Calculated properties

| formula | symmetry | theory | DOS near EF (about ±0.2 eV) [states/eV per atom] |
|---|---|---|---|
| Al3CuNiPdY3 | P-6 | MS2 | 0.725 |